Calculated properties

amorphous InGaZnO4 with 6.9 OH per nm², band of the symmetric W-F stretch of F bonded to W (one mode per cell) at the reacting site after the step O-WF5* + H2O → O-WF4(OH)* + HF (earlier: WF6 binds at O-H and loses F as HF), 1.2 nm² cell; rev-vdW-DF2 (remark: one small patch, and a learned potential made the glass; the product may have lower forms); average bond length for the stretching mode 1.911 angstrom
amorphous indium gallium zinc oxide with an atomic ratio of In:Ga:Zn = 4:2:3, O atom (bonded to 1 In, 1 Ga and 1 Zn; 3.02 Å from the defect) at interstitial H (charge -1; as H on metal; nearest metals Zn at 1.6 Å, In at 2.0 Å, Zn at 2.7 Å, Zn at 2.8 Å and Zn at 3.1 Å); r2SCAN meta-GGA (remark: not checked against measurements; a learned potential made the glass; usually not the lowest form at this charge; includes a lasting rearrangement of the glass; without the cell's charged background, about 0.2 eV higher per unit of positive charge; with the core hole its sign may differ); initial-state oxygen 1s core-electron binding energy minus its mean value in the film without defects -0.37 eV; initial-state O 1s core-level shift (CLS) from the same atom's binding energy in the pristine structure -0.13 eV